Simulation summary

Formula & Symmetry & System & Theory & Remark & Result \\
\hline
Si(111), with one OH on each top Si atom & - & ordered monolayer of the aminosilane C12H29NSi (O-H* + R-SiMe2(NMe2) → O-SiMe2R* + HNMe2, R = octyl), 3.13 molecules per nm², 2 per cell & rev-vdW-DF2 & this kind of calculation missed its lab check; such tilts were far too large; includes a rearrangement of the surface & mean tilt of the tails from the surface normal 39 degrees \\
amorphous In-Ga-Zn oxide (In:Ga:Zn = 3:2:1) & - & O atom (bonded to 3 In and 1 Zn; 3.91 Å from the defect) at an O vacancy holding two H (charge +2; as one H on metal and a hydroxyl; the missing O was bonded to 1 In, 1 Ga and 1 Zn; nearest metals Zn at 1.9 Å, Ga at 1.9 Å, In at 2.3 Å, Ga at 3.3 Å and In at 3.7 Å) & HSE06 on r2SCAN geometries & such values missed their lab check; a learned potential made the glass; the sign means little, as η is near 1 & quadrupole coupling C_Q of ¹⁷O -2.48 MHz \\
silicon-doped 2H-MoSe2 (P63/mmc) at a doping level of 6.7×10²⁰ atoms/cm³ (2.08% Se-site substitution) & - & non-SOC calculation, bulk layered phase, ordered array of charge-neutral dopants, undoped lattice constants from r2SCAN+rVV10 & LAK on r2SCAN+rVV10 geometries & not checked against measurements & shift on doping of the lowest level into which the valence band edge splits -0.053 eV; spectral weight of the lowest level into which the valence band edge splits 89 %; shift on doping of the second-lowest level into which the valence band edge splits 0.872 eV; spectral weight of the second-lowest level into which the valence band edge splits 9 % \\
reaction Si2H6* → SiH3SiH2* + H* on Si-terminated tetragonal MoSi2(112) precovered with 2.4 (CH3)3CN per nm² & - & periodic surface cell of 1.65 square nanometres & harmonic transition-state theory on rev-vdW-DF2 & this method missed its lab check on clean surfaces' barriers & log10 of the forward rate constant in s⁻¹ (200 °C) 3.8; log10 of the forward rate constant in s⁻¹ (300 °C) 5.1; log10 of the forward rate constant in s⁻¹ (400 °C) 6.0; log10 of the backward rate constant in s⁻¹ (300 °C, per site at unit coverages) 0.0; log10 of the reaction probability per collision from the gas (300 °C, if the layer doesn't block it) -7.3 \\
elementary step Hf(HCl)NCl3* → HfNCl3* + HCl* on HfN(100) with mixed Hf/N termination & - & - & harmonic transition-state theory on optB88-vdW//rev-vdW-DF2 & the same calculation in rev-vdW-DF2 missed its lab check on barriers; freeing the products takes more than this barrier; only an estimate, as no saddle converged; a reactant or product has no intact minimum & log10 of the forward rate constant in s⁻¹ (200 °C) 9.2; log10 of the forward rate constant in s⁻¹ (300 °C) 9.8; log10 of the forward rate constant in s⁻¹ (400 °C) 10.2 \\
zinc oxide (ZnO) & P6_3mc & hexagonal wurtzite, uniaxial [2-1-10] tension superimposed on a constant hydrostatic tensile preload of 2 GPa, other stresses relaxed, stress and strain zeroed after preloading & r2SCAN & - & transverse strain (along [0001], at 1% tensile strain) -0.3 %; transverse strain (along [0001], at 2.5% tensile strain) -0.7 %; transverse strain (along [0001], at 5% tensile strain) -1.4 %; transverse strain (along [0001], at 7.5% tensile strain) -2.3 %; transverse strain (along [0001], at 10% tensile strain) -3.2 %; transverse strain (along [0001], at 12.5% tensile strain) -4.0 % \\
(Ca, Nb)-codoped GaN in the rocksalt structure (33.3% and 16.7% of cation sites, respectively) & - & fully relaxed, single Ga24Ca16Nb8N48 SQS & LDA & not checked against measurements & lattice constant a 4.512 Å \\
monoclinic gallium oxide & - & carbon replacing oxygen complexed with silicon replacing gallium (C_O–Si_Ga), charge 0, spin 1/2, on the Ga site with 4 O at a mean 1.84 Å and the O site with 3 Ga at a mean 1.87 Å, about C1 symmetry, nucleus: O with 3 Ga at 1.85 to 1.93 Å, 2.76 Å from the atom with the most spin & HSE06 & - & principal ¹⁷O hyperfine value (smallest in size) -20.1 MHz; principal ¹⁷O hyperfine value (middle in size) -20.2 MHz; principal ¹⁷O hyperfine value (largest in size) -40.9 MHz; core-polarization part of the isotropic ¹⁷O hyperfine coupling 5.36 MHz \\
normal Si-O bond near the interface of a-Al2O3 on a-SiO2 & - & 0.4 Å into the amorphous Al2O3 from interface 1, total charge 0, reaction: Si-O + H2O → Si-OH + H-O & HSE06 + transition-state theory with a kT/h prefactor & one path at one site in one model; the molecule starts bonded to another atom; not checked against measurements & log10 of the zero-point-corrected forward rate per second (at 125 °C) -19.7; log10 of the zero-point-corrected forward rate per second (at 400 °C) -6.2 \\
β-yttrium fluoride & - & hydrogen replacing fluorine (H_F), 8d lattice site, coordination shell of 3 yttrium and 8 fluorine atoms, mean distance 2.55 Å, assuming pure elemental reservoirs & rev-vdW-DF2 with HSE06 band edges & not checked against measurements & formation energy with Fermi level in mid gap 5.06 eV; most stable charge with Fermi level in mid gap 0.00 e \\
O-site N near the a-SiO2/a-InGaZnO4 interface & - & at a depth of 0.8 Å in amorphous InGaZnO4 from interface 1, with 1 Ga, 1 In and 1 Si nearest neighbors & HSE06 & one site in one model; a metastable level; the glass itself may hold the carrier; includes a wider rearrangement of the stack; not converged with the cell's size; this method missed its lab check & transition level above valence band of amorphous InGaZnO4 (+3/+2) 2.51 eV; transition level below conduction band of amorphous InGaZnO4 (+3/+2) 0.12 eV; transition level above valence band of amorphous SiO2 (+3/+2) 2.88 eV; transition level below conduction band of amorphous SiO2 (+3/+2) 4.59 eV; transition level above valence band of amorphous InGaZnO4 (+2/+1) 2.01 eV; transition level below conduction band of amorphous InGaZnO4 (+2/+1) 0.62 eV \\
zinc-blende Si0.5Ge0.5 & F-43m & carbon replacing silicon complexed with interstitial hydrogen (C_Si–H_i), an ordered alloy, charge 0, C3v symmetry, local vibrational mode: the 3rd highest of 4, 2-fold degenerate & r2SCAN & - & share of the mode's kinetic energy (on the defect's C) 0.85; share of the mode's kinetic energy (on the defect's H) 0.06; share of the mode's kinetic energy (on a Ge 2.06 Å from the defect's C, the highest in share of 3 such) 0.03; share of the mode's kinetic energy (on a Ge 2.06 Å from the defect's C, the 2nd highest in share of 3 such) 0.03; share of the mode's kinetic energy (on a Ge 2.06 Å from the defect's C, the 3rd highest in share of 3 such) 0.03 \\
α-cristobalite SiO2(101) with 4.9 single silanols per nm² & - & reaction O-V(NEtMe)3* → O-VH(NEtMe)2* + MeN=CHMe (β-hydride elimination; following O-H* + V(NEtMe)4 → O-V(NEtMe)3* + HNEtMe; the grafted V is bonded to one O of the surface), 1.63 nm² cell & r2SCAN+rVV10 & not checked against measurements & reaction energy (to the separated products) 2.30 eV; reaction energy (to the adsorbed products, before desorption) 1.47 eV; desorption energy of the gaseous product 0.83 eV \\
Al2O3 on InGaZnO4 (both amorphous) & - & model's 2 O atoms bonded to three Al and one Ga in the amorphous Al2O3 in a stack & PBEsol on HSE06 geometries & atoms' shifts narrowly missed their lab check; one small model of the interface & mean initial-state O 1s binding-energy shift (relative to the mean line inside the amorphous Al2O3) 1.12 eV; lowest initial-state O 1s binding-energy shift (relative to the mean line inside the amorphous Al2O3) 0.89 eV; highest initial-state O 1s binding-energy shift (relative to the mean line inside the amorphous Al2O3) 1.36 eV \\
As-vacancy defect near the interface of pseudomorphically strained In0.5Al0.5As on In0.5Ga0.5As(001) & - & 5.1 Å deep in In0.5Al0.5As from interface 1, site coordinated by 2 Al and 2 In & HSE06 & one site in one model; one charge is only metastable; this method missed its lab check & transition level above valence band of In0.5Al0.5As (+1/-1) 0.97 eV; transition level below conduction band of In0.5Al0.5As (+1/-1) 0.36 eV; transition level above valence band of In0.5Ga0.5As (0/-1) 0.66 eV; transition level below conduction band of In0.5Ga0.5As (0/-1) -0.14 eV; transition level above valence band of In0.5Al0.5As (0/-1) 0.88 eV; transition level below conduction band of In0.5Al0.5As (0/-1) 0.45 eV \\
Ge(111):H & - & reaction SnCl2(g) + H* → SnHCl2* (insertion in a surface bond) at a surface Ge atom, 1.25 nm² simulation cell & r2SCAN+rVV10 & not checked against measurements & adsorption energy before reaction (negative if bound) -0.54 eV; reaction energy (from the separated reactants to the product) -0.67 eV \\
rhenium (Re) & P6_3/mmc & freestanding [2-1-10]-oriented nanowire, 0.74 nm in diameter,, periodic cell containing 8 atoms & r2SCAN & partly reconstructed from the ideal cut & mean change in bond length on relaxing from the ideal cut -1.1 %; largest distance between nuclei across the wire 5.9 Å \\
vitreous Ta3N5 & - & reaction Ta-N + NH3 → Ta-NH2 + H-N of one molecule with one Ta-N bond, activated complex, typical 2.04 Å Ta–N bond, attacked Ta bonded to 6 N, the N that leaves bonded to 4 Ta at 99°, 112° and 127° to the bond & r2SCAN+rVV10 & a learned potential made the glass; other bonds change too; the attacked bond doesn't fully break & Bader charge of the attacked Ta 2.47 e; Bader charge of the leaving N -1.62 e; Bader charge of the molecule's N -1.36 e; Bader charge of the transferred H 0.41 e \\
amorphous indium gallium zinc oxide with an atomic ratio of In:Ga:Zn = 2:1:2 & - & O atom (bonded to 2 In and 1 Zn at 1.95 to 2.13 Å), pristine, quenched model 7 & HSE06 on r2SCAN geometries & such values missed their lab check; a learned potential made the glass & quadrupole coupling C_Q of ¹⁷O 3.65 MHz \\
amorphous Ta2O5 with a surface OH density of 4.7 nm⁻² & - & surface O atom (bonded to Ta, and to Hf of the adsorbate; level with the adsorbate-free surface's top heavy atom) beside the adsorbed product of the step O-H* + O-Hf(NEtMe)3* → (O)2Hf(NEtMe)2* + HNEtMe (earlier: Hf(NEtMe)4 binds at O-H and loses NEtMe as HNEtMe), at a coverage of 0.79/nm² & r2SCAN+rVV10 & one small patch, and a learned potential made the glass; the surface is metastable, as it has a lower form; the product may have lower forms & bond length O-Ta 1.87 Å; bond length O-Hf (to the adsorbate) 2.05 Å \\
aqueous reaction Si(OH)3-OH + H3O⁺ (acid hydrolysis of the Si-O bond) & - & 1 extra explicit H2O, etchant concentration 1 mol/L, stepwise via adduct & ωB97M-V/C-PCM//B3LYP-D4 & this method missed its lab check; in ωB97M-V/SMD it lies below a neighboring minimum, so is no barrier from that side; with so few waters the separated reactants lie too high, so the etchant seems too reactive & Gibbs energy of the first transition state relative to the separated reactants (Si-O forms and H transfer, 25 °C) 48.5 kJ/mol; Gibbs energy of the second transition state relative to the separated reactants (Si-O breaks and H transfer, 25 °C) 47.0 kJ/mol \\
V_S–F complex near the a-Al2O3/1L-MoS2 interface & - & interface 1, 1.5 Å deep in the monolayer MoS2 & HISS & one site in one model; not checked against measurements & binding energy (positive if bound) relative to a free F atom (charge +1 before and after) 5.47 eV; binding energy (positive if bound) relative to a free F atom (charge 0 before and after) 4.45 eV; binding energy (positive if bound) relative to a free F atom (Fermi level at the VBM of monolayer MoS2) 5.47 eV; binding energy (positive if bound) relative to a free F atom (Fermi level at mid-gap of monolayer MoS2) 4.47 eV; binding energy (positive if bound) relative to a free F atom (Fermi level at the CBM of monolayer MoS2) 3.34 eV \\
rhombohedral bismuth selenide & R-3m & interstitial titanium (Ti_i) & r2SCAN+rVV10 & the spin is unsure; a lower state may be missing & unpaired electrons (charge +4) 0.0; unpaired electrons (charge +3) 1; unpaired electrons (charge +2) 2; local moment on the Ti atom (charge +3, in its PAW sphere) 0.85 μB; local moment on the Ti atom (charge +2, in its PAW sphere) 1.33 μB \\
indium nitride (InN) & - & carbon replacing nitrogen (C_N), charge-neutral, 1 unpaired spin & HSE06 & rough, as its electronic state depends on the k-points & distance from C to In (the nearest In) 2.17 Å; stretching force constant between C and In (the nearest In) 8.8 eV/Å²; distance from C to In (the 2nd nearest In) 2.18 Å; stretching force constant between C and In (the 2nd nearest In) 6.8 eV/Å²; distance from C to In (the 3rd nearest In) 2.18 Å; stretching force constant between C and In (the 3rd nearest In) 5.9 eV/Å² \\
antiferroelectric lead zirconate & - & nitrogen replacing oxygen (N_O), 4f site with 2 Zr neighbours at a mean 2.05 Å & r2SCAN & this charge state isn't settled & Bader charge of the N atom (defect charge +5) 0.39 e; Bader charge of the N atom (defect charge +2) -0.61 e; Bader charge of the N atom (defect charge -1) -1.66 e \\
gaseous MgCp(NEt2) & - & name: (cyclopentadienyl)(diethylamido)magnesium & binary-encounter-Bethe (BEB) theory on G0W0 levels//ωB97X-D3(BJ) & not checked against measurements & total electron-impact ionization cross section at 50 eV 28.5 Å²; total electron-impact ionization cross section at 70 eV 29.7 Å²; total electron-impact ionization cross section at 100 eV 28.5 Å²; total electron-impact ionization cross section at 200 eV 22.2 Å²; total electron-impact ionization cross section at 500 eV 12.8 Å²; total electron-impact ionization cross section at 1000 eV 7.72 Å² \\
nitrogen-on-oxygen substitutional defect in InGaZnO4 (amorphous, low density, 4.75 g/cm³) & - & first shell of the O site before the defect is introduced: Ga at 1.84 Å, In at 2.04 and 2.11 Å & r2SCAN & a learned potential made the glass; not checked against measurements, and a related check on crystals missed; a single hole may be bound too weakly; one site in one model & transition level below conduction band (+1/0) 0.55 eV; transition level above valence band (+1/0) 0.81 eV \\
reaction SiH3N(CH3)2* → N(CH3)2* + SiH3* on Ni/Si-terminated NiSi(111) precovered with 0.6 iPr-dad per nm² & - & 1.54 nm² cell, iPr-dad: 1,4-diisopropyl-1,4-diazabutadiene & harmonic transition-state theory on optB88-vdW//rev-vdW-DF2 & the same calculation in rev-vdW-DF2 missed its lab check on clean surfaces' barriers; an adsorbed state may be short-lived; may be too fast, as any rise to the separated fragments isn't counted & log10 of the forward rate constant in s⁻¹ (200 °C) 13.0; log10 of the forward rate constant in s⁻¹ (300 °C) 13.0; log10 of the forward rate constant in s⁻¹ (400 °C) 13.0 \\
gas-phase reaction of In(CH3)3 with HN(CH3)2 to form In(N(CH3)2)(CH3)2 by proton transfer and CH4 elimination & - & - & PW6B95-D3(BJ)//ωB97X-D3(BJ) & - & reaction enthalpy at 298 K -48.3 kJ/mol \\
the aqueous cleavage of the Ge-Ge bond of Ge(OGeH3)(GeH3)2-GeH3 (a cluster model of germanium under its native oxide) by water & - & 3 further explicit waters, in pure water, associative path & PBE0-D3(BJ)/SMD//B3LYP-D4 & this method missed its lab check; in ωB97M-V/SMD it lies below a neighboring minimum, so is no barrier from that side & Gibbs energy of the first transition state relative to the separated reactants (Ge-O forms and H transfer, 25 °C) 120.7 kJ/mol; Gibbs energy of the third transition state relative to the separated reactants (H transfer, 25 °C) 120.3 kJ/mol \\
amorphous Ga-Zn oxide (Ga:Zn = 1:5) & - & O atom (neighbours Zn at 1.94 Å (which has 4 O), Zn at 1.95 Å (4 O), Zn at 2.00 Å (4 O), Zn at 2.16 Å (5 O)), defect-free, quenched sample 7, 1 eV broadening, energy scale calibrated to ZnO's measured peak & r2SCAN with half a core hole & such values missed their lab check; a learned potential made the glass & onset of the O K-edge absorption (where the cross-section reaches 0.25 Mb) 531.97 eV; centroid of the O K-edge absorption (over 528 to 548 eV) 538.45 eV; peak energy of the O K-edge absorption (1st of 2 peaks) 537.0 eV; peak energy of the O K-edge absorption (2nd of 2 peaks) 541.0 eV \\
two-dimensional SiSe monolayer with the SnS-type lattice & - & in a form that is relaxed from a start with the two planes slid opposite ways, and the metals close together between the chalcogens, on the polar form's lattice & r2SCAN & not checked against measurements; the gap closes away from the polar form, so it's sensitive to the k-mesh; the gap closes, so it's sensitive to the k-mesh & energy relative to the polar form -431.59 meV per 4-atom cell \\